Calculated properties

hexagonal tungsten mononitride (P6$_{3}$/mmc)
functional: DFT-PBE
average DOS within approximately ±0.4 eV of the Fermi level: 0.407 states/eV per atom

trigonal N3 Sc2 V1(10-10) surface (P-3m1), 10.7 Å thick layer
functional: r²SCAN+D3(BJ)
E$_{surf}$: 3.03 J m⁻²

monoclinic Pd2 Pt3 (C2/m), $\mathrm{Li_{Pd}}$ defect, 1 of 12 replaced
functional: r²SCAN+rVV10
average DOS within approximately ±0.4 eV of the Fermi level: 1.318 states/eV per atom

Mo1 S4 W1, 2D sheet, biaxially strained in-plane by +1%
functional: DFT-PBEsol
electron affinity χ: 4.15 eV

monoclinic Pt2 S1 Se3 (Pm), 2D sheet, thickness of 2 layers
functional: r²SCAN+D3(BJ)
remark: doubtful
ionization potential: 5.70 eV

trigonal Hf1 N4 Nb2 Ta1 (P3m1), $\mathrm{V_{Nb}}^{×}$ defect (site 2 of 2), simulation box of 32 atoms
functional: AM05
average DOS within approximately ±0.4 eV of the Fermi level: 0.293 states/eV per atom

tetragonal C2 Ta1 Ti1(110) surface (P4/mmm), 10.9 Å thick layer
functional: DFT-PBE
work function Φ: 3.65 eV

rutile iridium oxide, $\mathrm{H_{i}}^{×}$ defect, 24-atom supercell, Ir-rich conditions
functional: DFT-PBEsol
E$_{form}$: 0.11 eV

monoclinic Al1 In1 O8 Sc2 Zn2 (Cm)
functional: DFT-PBEsol
remark: doubtful: the cell and its end members may not have kept one structure
energy of mixing ΔE$_{mix}$ (reference states: ScZnInO$_{4}$ and ScZnAlO$_{4}$, both in space group R3m): -10.34 meV per atom

orthorhombic Si2 Sn1 (Imma)
functional: DFT (r2SCAN)
heat of formation: 0.15 eV/atom

As2 Ni2 Sr1, thin film exposing the (101) face, ~8 Å thick, indexed on the ordered crystal's axes, outermost As replaced by Ge
functional: DFT-PBEsol
calculated E$_{gap}$: 0.00 eV

GaAlNP (Pmm2)
functional: DFT (r2SCAN)
remark: doubtful
average DOS within approximately ±0.4 eV of the Fermi level: 0.029 states/eV per atom